Calculated properties

Compound & Space group & Case & Theory & Remark & Result & observed \\
\hline
trigonal MgTlO$_{6}$I & P312 & at 4 GPa & LDA & - & frequency of the lowest Γ-point optical mode (negative values denote imaginary frequencies) 88.52 cm⁻¹ & - \\
monoclinic MgHg$_{2}$Cl$_{6}$ & C2/m & - & rVV10 & - & calculated energy gap 1.95 eV & - \\
hexagonal SrAg$_{5}$ & P6/mmm & - & LDA & - & E$_{f}$ -0.20 eV atom⁻¹ & - \\
RuPtRhAl3 & Amm2 & - & r2SCAN & - & E$_{f}$ -0.78 eV atom⁻¹ & - \\
monoclinic InAl$_{3}$N$_{3}$Sb & Pm & - & PBEsol & - & E$_{f}$ -0.53 eV atom⁻¹ & - \\
Ba2SrPbSe4 & P2/m & +2.25% biaxial strain in the (001) plane & GW (G₀W₀@HSE06) & - & calculated energy gap 3.20 eV & - \\
tetragonal MgTaPt$_{2}$ & P4/mmm & - & HSE06 & - & density of states within about 0.2 eV of the Fermi energy 0.278 states/eV per atom; average Fermi velocity 8.158 10⁵ m/s & - \\
rhombohedral LaInO$_{3}$ & R$\bar{3}$c & - & PBEsol & - & E$_{f}$ -2.53 eV atom⁻¹ & - \\
monoclinic Sc$_{2}$TiSnO$_{7}$ & Cm & - & HSE06 & - & calculated energy gap 5.93 eV & - \\
monoclinic Ga$_{2}$InB$_{2}$P$_{5}$ & Cm & - & MACE-MPA-0 (machine-learned potential) & - & Debye temperature from elastic constants 401.9 K & - \\
tetragonal Ta$_{2}$Si & I4/mcm & - & HSE06 & - & calculated energy gap 0.00 eV & band gap = 0 eV (metallic, no gap) \\
orthorhombic Ta$_{3}$NbRu$_{4}$ & Imm2 & - & r2SCAN & - & ρ 13.71 g/cc; average nearest-neighbor distance 2.703 Å; a 6.062 Å; b 6.780 Å; c lattice constant 6.127 Å; mean nearest-neighbour (NN) distance of tantalum for a coordination number of 14 2.925 Å & - \\
D03 Fe3Ga & Fm-3m & at 4 GPa & rMS-RPBEl & - & net magnetic moment μ 1.69 μ_B/atom & - \\
tetragonal In$_{2}$GaPSb$_{2}$ & P$\bar{4}$m2 & - & HSE06 & - & calculated energy gap 0.36 eV & - \\
hexagonal InSnSb & P6$_{3}$mc & +2.4% uniaxial strain along [0001], other dimensions held & PET-OMAD-S (machine-learned potential) & without LO-TO splitting & highest Γ-point phonon frequency 129 cm⁻¹ & - \\
CsRbMg2As2 & P4mm & - & PBEsol & - & bulk modulus K 22 GPa & - \\
tetragonal Li$_{2}$InGaS$_{4}$ & I$\bar{4}$ & - & MACE-MPA-0 (machine-learned potential) & - & mean atomic volume 22.0 Å³/atom & - \\
rhombohedral SnGe$_{4}$Se$_{4}$Te & R3m & +1.5% biaxial strain in the (0001) plane, other dimensions held & r2SCAN & - & frequency of the lowest Γ-point optical mode (negative values denote imaginary frequencies) 30.45 cm⁻¹ & - \\
tetragonal LiCuAl$_{2}$Se$_{4}$ & I$\bar{4}$ & - & r2SCAN & without LO-TO splitting & highest Γ-point phonon frequency 382 cm⁻¹ & - \\
Au3N & Pm-3m & - & PBEsol & without LO-TO splitting & highest Γ-point phonon frequency 455 cm⁻¹ & - \\
orthorhombic In$_{3}$SbTe$_{2}$ & Immm & - & HISS+SOC & - & density of states within about 0.2 eV of the Fermi energy 0.244 states/eV per atom & - \\
triclinic Zn$_{3}$CdSSe$_{2}$Te & P1 & +0.8% uniaxial strain along [001] & HSE06 & - & calculated min. direct gap 1.981 eV & - \\
Ba4Hf3TiO12 & Amm2 & - & AM05 & - & electron effective mass m* 2.42 m_0 & - \\
Al4Se3S & Cm & - & r2SCAN+D3(BJ) & - & average Al-site bond length (4 nearest neighbors) 2.450 Å & - \\